DFT results

| formula | space group | system | method | result |
|---|---|---|---|---|
| Pd2B | Pnnm, #58 | dilute Cd dopant | r²SCAN | Cd solution enthalpy 0.96 eV; enthalpy of dissolution per Cd atom at saturation 1.65 eV; misfit volume of Cd 5.2 Å³; binding energy E_b of the Cd–vacancy pair 0.89 eV |
| CdCl2 | R-3m, #166 | - | r2SCAN+rVV10 | bulk modulus K 24 GPa |
| Sc6Se5S | C2/m, #12 | - | the RPA on the volume (on r2SCAN's orbitals) | RPA equilibrium volume 19.95 Å3/atom |
| PbMg11Zn24O36 | Fmm2, #42 | (010) face | r²SCAN | specific surface energy 1.03 J/m^2 |
| Sc5Ru | C2/m, #12 | (100) face | r2SCAN+rVV10 | WF 3.14 eV |
| ZnHfN2 | Pna21 | (010) surface | r²SCAN | specific surface energy 1.80 J/m^2 |
| Ca2Ni2H5 | P4/mmm, #123 | - | r²SCAN | mean atomic volume 9.5 Å3/atom |
| Tc3Fe9Co | P1, #1 | - | r²SCAN | bulk modulus K 202 GPa |
| edgarbaileyite (Hg6Si2O7) | - | - | r2SCAN+rVV10 | bulk modulus K 76 GPa |
| Zn8Ta15WN32 | Cm | (110) surface | r²SCAN | specific surface energy 1.48 J/m^2 |
| Ca6ZrS8 | Fm-3m, #225 | - | r²SCAN | Wulff shape elongation 1; ECS flatness 1; Wulff area fraction of the main facet family 100 %; average surface energy γ_avg of the Wulff particle 0.511 J/m^2; energy of formation of a 5 nm nanocrystal -2.226 eV/atom; equilibrium crystal shape (ECS) sphericity Ψ 0.81 |
| NdPt3 | Pm-3m, #221 | - | PBEsol | bulk modulus K 181 GPa |